Computed values

tetragonal O3PbTi (P4mm, #99), uniaxial [100] strain of -2.4% by PBEsol => E(ε) − E(0) 2.327 meV/atom, uniaxial stress σ (positive in tension) -2.445 GPa
B2NP (P3m1), -1.5% biaxial strain in the (11-20) plane by r²SCAN => E(ε) − E(0) 8.086 meV/atom, mean in-plane stress σ_∥ (positive = tensile) -9.781 GPa
CdIn2S4 (cadmium indium sulfide) (I-42m, #121), +1.5% shear, axes [001] and [100] by PBEsol => E(ε) − E(0) 0.367 meV/atom, shear stress τ 0.314 GPa
Al4GaN2P3 (I-4m2, #119), under biaxial strain of -1.2% in the (001) plane by r²SCAN => E(ε) − E(0) 2.603 meV/atom, mean in-plane stress σ_∥ (positive = tensile) -2.207 GPa
monoclinic As2Se3, uniaxial [001] strain of -2% by MACE-MPA-0+D3(BJ) (machine-learned potential) (remark: doubtful: it relaxed to a cell whose proportions differ from the given one's by over 8%) => E(ε) − E(0) 2.098 meV/atom, uniaxial stress σ (positive in tension) -1.291 GPa
RbLi2YCl6 (rubidium lithium yttrium chloride) (R-3, #148), +3.6% shear, axes [0001] and [1-100] by PBEsol => E(ε) − E(0) 0.624 meV/atom, shear stress τ 0.196 GPa
MgLa3Y2 (P4/mmm), +1.5% uniaxial strain along [110], other dimensions held by MACE-MPA-0 (machine-learned potential) => E(ε) − E(0) 1.290 meV/atom, uniaxial stress σ (positive in tension) 0.806 GPa
ordered Cs0.2K0.8H (C2/m, #12), under biaxial strain of -1.5% in the (001) plane by MACE-MPA-0 (machine-learned potential) => E(ε) − E(0) 1.310 meV/atom, mean in-plane stress σ_∥ (positive = tensile) -0.582 GPa
rutile O2Sn, +4.5% shear, axes [100] and [001] by r2SCAN+rVV10 => E(ε) − E(0) 7.703 meV/atom, shear stress τ 4.548 GPa
BeZnS2 (P-4m2), -1.5% uniaxial strain along [001] by optB88-vdW => E(ε) − E(0) 1.068 meV/atom, uniaxial stress σ (positive in tension) -1.251 GPa
Bi2WO6 (bismuth tungsten oxide) (Aea2, #41), uniaxial [010] strain of -0.75% by r²SCAN => E(ε) − E(0) 0.210 meV/atom, uniaxial stress σ (positive in tension) -0.633 GPa
C3Lu2N6 (R32, #155), (10-10)-plane biaxial strain: +2.25%, cell clamped out of plane by PBEsol => E(ε) − E(0) 12.76 meV/atom, mean in-plane stress σ_∥ (positive = tensile) 5.815 GPa
HfPtSi (hafnium platinum silicide) (F-43m, #216), uniaxial [001] strain of +1% by PBEsol => E(ε) − E(0) 0.738 meV/atom, uniaxial stress σ (positive in tension) 1.424 GPa
antifluorite Ca2Si, uniaxial [001] strain of +4.5% by r²SCAN => E(ε) − E(0) 15.73 meV/atom, uniaxial stress σ (positive in tension) 3.673 GPa
CaZn2P2 (calcium zinc phosphide) (P-3m1, #164), uniaxial [11-20] strain of +4.5% by PBEsol => E(ε) − E(0) 15.32 meV/atom, uniaxial stress σ (positive in tension) 5.726 GPa
ordered AlSCl0.5Br0.5 (Cm, #8), under biaxial strain of +2.4% in the (010) plane by r2SCAN+D3(BJ) => E(ε) − E(0) 2.294 meV/atom, mean in-plane stress σ_∥ (positive = tensile) 0.558 GPa
3C-CSi (F-43m, #216), under biaxial strain of +3% in the (111) plane by LAK => E(ε) − E(0) 32.69 meV/atom, mean in-plane stress σ_∥ (positive = tensile) 16.08 GPa
ordered ZnS0.5Te0.5 (R3m, #160), (10-10)-plane biaxial strain: +3%, cell clamped out of plane by PBEsol => E(ε) − E(0) 15.51 meV/atom, mean in-plane stress σ_∥ (positive = tensile) 3.797 GPa
Be3CdS3Se (Pmm2, #25), uniaxial [100] strain of -1.5% by TM => E(ε) − E(0) 1.558 meV/atom, uniaxial stress σ (positive in tension) -1.886 GPa
S2TeZn3 (I-4m2, #119), uniaxial [001] strain of -1.5% by Stillinger-Weber (force field) => E(ε) − E(0) 0.981 meV/atom, uniaxial stress σ (positive in tension) -0.915 GPa
intermetallic V3Fe (Pm-3n, #223), under biaxial strain of -1.5% in the (001) plane by PET-OMat-S (machine-learned potential) => E(ε) − E(0) 8.092 meV/atom, mean in-plane stress σ_∥ (positive = tensile) -7.033 GPa
InGaZnO4 (indium gallium zinc oxide) (R3m, #160), uniaxial [1-100] strain of -0.75% by LDA => E(ε) − E(0) 0.319 meV/atom, uniaxial stress σ (positive in tension) -1.153 GPa
bcc K, under biaxial strain of -1% in the (001) plane by MACE-MPA-0 (machine-learned potential) => E(ε) − E(0) 0.163 meV/atom, mean in-plane stress σ_∥ (positive = tensile) -0.031 GPa
LiScSn2O6 (R3), -2.4% uniaxial strain along [0001] by r²SCAN => E(ε) − E(0) 4.060 meV/atom, uniaxial stress σ (positive in tension) -4.677 GPa